Computed values

According to r2SCAN+rVV10, RbTl2AgBr4 in Cmcm, No. 63 has a d_NN(Ag–Br) of 2.70 Å, a d_NN(Tl–Br) of 3.18 Å and a d_NN(Rb–Br) of 3.44 Å.
At the DFT-r2SCAN level, Pd2ZnIn2 in P-3m1, No. 164 shows a d_NN(Pd–Zn) of 2.65 Å and a d_NN(Pd–In) of 2.77 Å.
According to DFT-r2SCAN, Ti4BiN in Cmcm, No. 63 has a d_NN(Ti–N) of 2.03 Å and a d_NN(Ti–Bi) of 2.89 Å.
At the DFT-r2SCAN level, Sc3Pd2Al in P4/mmm shows a d_NN(Sc–Pd) of 2.82 Å and a d_NN(Sc–Al) of 2.94 Å.
At the DFT-r2SCAN level, BaRuO4Br in C2/m shows a d_NN(Ru–O) of 1.71 Å, a d_NN(Ba–O) of 2.70 Å and a d_NN(Ba–Br) of 3.18 Å.
According to DFT-r2SCAN, Cu2MgO4 in I41/amd has a d_NN(Cu–O) of 1.82 Å and a d_NN(Mg–O) of 1.98 Å.
According to DFT-r2SCAN, BaCu5Ga2 in Immm, No. 71 has a first-neighbor distance r(Cu–Cu) of 2.37 Å, a d_NN(Cu–Ga) of 2.39 Å and a d_NN(Ba–Cu) of 3.28 Å.
At the DFT-r2SCAN level, Zn7Ga4Al in P-3m1, No. 164 shows a first-neighbor distance r(Zn–Zn) of 2.64 Å, a d_NN(Zn–Al) of 2.72 Å and a d_NN(Zn–Ga) of 2.74 Å.
At the DFT-r2SCAN level, YScPtCu in Amm2, No. 38 shows a d_NN(Pt–Cu) of 2.68 Å, a d_NN(Sc–Cu) of 2.85 Å and a d_NN(Y–Pt) of 2.87 Å.
According to DFT-r2SCAN, BaLaCuSi3 in Fmmm, No. 69 has a d_NN(Cu–Si) of 2.34 Å, a first-neighbor distance r(Si–Si) of 2.35 Å, a d_NN(La–Si) of 3.25 Å and a d_NN(Ba–Cu) of 3.34 Å.
At the DFT-r2SCAN level, Ba3Pd3Al in Cmcm, No. 63 shows a d_NN(Pd–Al) of 2.58 Å, a first-neighbor distance r(Pd–Pd) of 2.80 Å and a d_NN(Ba–Pd) of 3.14 Å.
According to DFT-r2SCAN, MgAg6Ga in P-1, No. 2 has a d_NN(Ag–Ga) of 2.73 Å and a d_NN(Mg–Ag) of 2.80 Å.
According to DFT-r2SCAN, Eu2O2(SO4) in C2/c, No. 15 has a d_NN(S–O) of 1.47 Å and a d_NN(Eu–O) of 2.30 Å.
According to DFT-r2SCAN, Gd2Au2Sn in P4/mbm, No. 127 has a first-neighbor distance r(Au–Au) of 2.83 Å, a d_NN(Gd–Au) of 2.96 Å and a d_NN(Au–Sn) of 3.12 Å.
At the r2SCAN+U level, Mg6NiCoO8 in P4/mmm, No. 123 shows a d_NN(Ni–O) of 2.08 Å, a d_NN(Mg–O) of 2.09 Å and a d_NN(Co–O) of 2.10 Å.
At the DFT-r2SCAN level, La2Ag6In in P-3m1, No. 164 shows a first-neighbor distance r(Ag–Ag) of 2.80 Å, a d_NN(Ag–In) of 2.85 Å and a d_NN(La–Ag) of 3.28 Å.
According to DFT-r2SCAN, Nb2Co5ZnB2 in P4/mbm, No. 127 has a d_NN(Co–B) of 2.04 Å, a d_NN(Co–Zn) of 2.48 Å and a d_NN(Nb–B) of 2.50 Å.
According to DFT-r2SCAN, NiRhIr2 in C2/m, No. 12 has a first-neighbor distance r(Ir–Ir) of 2.63 Å, a d_NN(Ni–Ir) of 2.64 Å and a d_NN(Rh–Ir) of 2.66 Å.
According to DFT-r2SCAN, MgSnSiO5 in C2/c, No. 15 has a d_NN(Si–O) of 1.63 Å, a d_NN(Mg–O) of 1.98 Å and a d_NN(Sn–O) of 2.00 Å.
At the r2SCAN+U+rVV10 level, C22H34CoN2O20Zn in P-1, No. 2 shows a d_NN(Zn–O) of 2.06 Å.
At the r2SCAN+rVV10 level, Sn(SeO3)2 in R3 shows a d_NN(Se–O) of 1.70 Å and a d_NN(Sn–O) of 2.06 Å.
According to r2SCAN+U, Ba2MnPoO6 in Fm-3m, No. 225 has a d_NN(Mn–O) of 1.95 Å, a d_NN(Po–O) of 2.19 Å and a d_NN(Ba–O) of 2.93 Å.
According to DFT-r2SCAN, Ni10SnP3 in P-3m1, No. 164 has a d_NN(Ni–P) of 2.18 Å and a d_NN(Ni–Sn) of 2.43 Å.
At the DFT-r2SCAN level, ordered Cd0.5Zn0.5O in P3m1, No. 156 shows a d_NN(Zn–O) of 1.94 Å and a d_NN(Cd–O) of 2.16 Å.